First-principles data

crystal & space group & case & theory & remark & result & measured \\
\hline
HgS & P63mc & +1.12% shear strain between [11-20] and [1-100] & GGA-PBEsol & - & strain energy 0.136 meV per atom; shear stress 0.157 GPa & - \\
BiTaSe4 & C2/c & - & GGA-PBE & - & volume per atom 32.8 Å3/atom & - \\
V3Mn3Ga2N2 & P-4m2 & - & MACE-MPA-0 (machine-learned potential) & - & K_0 145 GPa & - \\
cubic Mn2O7Ta2 & Fd-3m & +1.6% biaxial strain in the (001) plane & GGA-PBE & not the ground state & magnetic moment per atom 0.91 μ_B/atom & - \\
tetragonal LuO2 & P4/nmm & - & r²SCAN & - & density ρ 10.71 g/cc; mean NN distance 2.276 angstrom; lattice parameter a 3.195 angstrom; c-axis length 6.291 angstrom; average first-shell bond length around the O site 2.309 angstrom & - \\
rhombohedral ordered InP0.5As0.25Sb0.25 & R3m & +1.6% biaxial strain in the (0001) plane & LAK & - & volume per atom 30.8 Å3/atom & - \\
cubic CTi2 & Fd-3m & - & GGA-PBEsol & - & lattice parameter a 8.550 angstrom; density ρ 4.580 g/cc; mean NN distance 2.089 angstrom & a = 8.6 Å (ordered carbon vacancies, 33 at.% C) \\
Co3NiSi8 & Pmmm & - & GGA-PBEsol & - & volume per atom 12.6 Å3/atom & - \\